{"compound": "Si(100)-(2×1), with one F on each dimer atom", "system": "N atom (in C8H24N4Zr; bonded to 2 C and Zr; one of 2 alike) of reacted Zr(NMe2)4 (split into C4H12F2N2Zr (with F2 from the slab, with no bond to the surface) and 2 × C2H6N (on Si)), coverage 0.85 per nm²", "method": "r2SCAN+rVV10", "remark": "other products may be lower", "shortest bond length N-C [Å]": 1.44, "longest bond length N-C [Å]": 1.45, "bond length N-Zr [Å]": 2.05, "height above the adsorbate-free surface's top heavy atom [Å]": 2.9}